Within r2SCAN+rVV10, D022 tantalum trialuminide is found to have a density of states within about 0.2 eV of the Fermi level of 0.134 states/eV per atom.

Within DFT-PBE, InGaP2 in R-3m is found to have a density of states within about 0.2 eV of the Fermi level of 0.559 states/eV per atom and a mean Fermi velocity of 6.680 10⁵ m/s.

Within WC, MnFePd6 in P4/mmm is found to have a density of states within about 0.2 eV of the Fermi level of 0.748 states/eV per atom, a spin polarisation near the Fermi level of -18.64 % and a largest spin moment on one atom of 3.840 μB.

NaSr2CBr in P4mm (under uniaxial strain of +1.5% in the [100] direction, other dimensions fixed) was studied in DFT-PBE, where its density of states within about 0.2 eV of the Fermi level equals 0.307 states/eV per atom, its energy relative to the unstrained cell equals 0.699 meV/atom and its uniaxial stress, positive in tension equals 0.586 GPa.

HfCrN2 in P4/mmm was studied in DFT-PBE, where its density of states within about 0.2 eV of the Fermi level equals 0.353 states/eV per atom, its mean Fermi velocity equals 5.677 10⁵ m/s, its spin polarisation near the Fermi level equals 26.98 % and its largest spin moment on one atom equals 2.498 μB.

Hf2NbO6 in P-3m1 (-3.6% [0001] uniaxial strain) was studied in DFT-PBEsol (remark: doubtful: the average over energy may be far from the value at the Fermi level itself, and can even change the other way), where its density of states within about 0.2 eV of the Fermi level equals 0.715 states/eV per atom.

Within DFT-PBE, TaTi4C5 in I4/mmm (ε_biax = -0.8% in the (100) plane) is found to have a density of states within about 0.2 eV of the Fermi level of 0.224 states/eV per atom, an energy relative to the unstrained cell of 2.462 meV/atom and a mean in-plane stress, positive in tension of -4.774 GPa.

Within DFT-PBEsol, Fe2RhCo in Cmmm (ε_biax = +1.5% in the (100) plane) is found to have a density of states within about 0.2 eV of the Fermi level of 0.914 states/eV per atom, a spin polarisation near the Fermi level of -62.26 %, a largest spin moment on one atom of 2.908 μB, an energy relative to the unstrained cell of 3.907 meV/atom and a mean in-plane stress, positive in tension of 3.748 GPa.